{"compound": "tantalum chromium nitride TaCrN2", "space_group": "No. 156", "method": "PBEsol", "net magnetic moment μ [μ_B/atom]": 0.30}
{"compound": "copper chromium sulfide CuCrS2", "space_group": "No. 160", "system": "(11-20) facet, t_film = 6.9 Å", "method": "SCAN", "net magnetic moment μ [μ_B/atom]": 0.75}
{"compound": "intermetallic Co2PdNi2(110) surface", "space_group": "No. 107", "system": "t_film = 3.5 Å", "method": "vdW-DF-cx", "net magnetic moment μ [μ_B/atom]": 1.09}
{"compound": "CoPd", "space_group": "R-3m", "method": "WC", "net magnetic moment μ [μ_B/atom]": 1.07, "experiment": "CoPd (phase not stated): saturation moment per atom 1.16 μB"}
{"compound": "intermetallic NiPt", "space_group": "No. 166", "method": "PBE", "net magnetic moment μ [μ_B/atom]": 0.51, "experiment": "NiPt (disordered, Fm-3m): saturation moment per atom 0.25 μB (disordered, vibrating sample magnetometer)"}
{"compound": "intermetallic Fe2Ni(110) surface", "space_group": "No. 139", "system": "t_film = 8.8 Å", "method": "PBE", "net magnetic moment μ [μ_B/atom]": 2.02}
{"compound": "rock-salt MnO", "space_group": "No. 225", "method": "PBEsol", "remark": "not the ground state", "net magnetic moment μ [μ_B/atom]": 2.26}
{"compound": "HgMnSeTe", "space_group": "No. 156", "method": "LDA", "remark": "not the ground state", "net magnetic moment μ [μ_B/atom]": 1.23}